DFT results

| crystal | space group | functional | density of states at the Fermi level [per eV per atom] |
|---|---|---|---|
| orthorhombic Sc2Zn5Sn | Cmcm | r²SCAN | 0.35 |